DFT results

crystal & space group & method & remark & result \\
\hline
Nb$_{2}$V$_{2}$W & Cmcm & r²SCAN & - & average net Bader charge per Nb atom 0.28 e; average net Bader charge per V atom 0.22 e; average net Bader charge per W atom -1.00 e \\
Sc4Mg & I4/m & r²SCAN & - & average Bader volume of Sc 23.9 Å^3; average Bader volume of Mg 24.9 Å^3 \\
Sc$_{2}$TiNi$_{2}$ & P4/mbm & r²SCAN & - & E$_{form}$ -0.3 eV per atom \\
TiCrIrGa & F$\bar{4}$3m & r²SCAN & - & 3d-projected electron count per Ti site in the occupied bands 2.9; normalized first moment of the occupied Ti 3d projected density of states about E$_{F}$ -2.82 eV; 3d-projected electron count per Cr site in the occupied bands 5.1; normalized first moment of the occupied Cr 3d projected density of states about E$_{F}$ -2.46 eV; 5d-projected electron count per Ir site in the occupied bands 8.0; normalized first moment of the occupied Ir 5d projected density of states about E$_{F}$ -3.93 eV \\
trichlorosulfonium tetrachloroaluminate (AlSCl$_{7}$) & Pc & r²SCAN+rVV10 & - & DOS effective mass m$_{d}$* of the conduction band 16 m_e; conduction band effective density of states N$_{c}$ at 300 K 1.7e+21 cm⁻³; energy offset of the second conduction band from the first 0.00 eV; hole mass 5.7 m_e; m$_{h}$* (DOS) 8.4 m_e; N$_{V}$ (300 K) 6.1e+20 cm⁻³ \\
praseodymium bismuthide (PrBi) & P4/mmm & HSE & 4f levels left out & computed E$_{g}$ 0.0 eV \\
Y$_{6}$Co$_{2}$Zn & Immm & r²SCAN & - & average volume per atom 25 A^3/atom \\
Ir$_{3}$Zn & Imm2 & r²SCAN & - & Im ε$_{inter}$ at ħω = 3 eV 24; Im ε$_{inter}$ at ħω = 5 eV 7.6 \\
CaAu$_{2}$In$_{2}$ & Pnma & r²SCAN & - & computed E$_{g}$ 0.0 eV \\
KBa$_{4}$B$_{3}$N$_{6}$ & Im$\bar{3}$m & r²SCAN & - & highest N NQR frequency 0.478 MHz \\
MgZr3Co2 & P4/mmm & r²SCAN & - & DOS at E$_{F}$ 0.55 per eV per atom \\
TcAlGe & I4mm & r²SCAN & - & bulk elastic modulus 189 GPa \\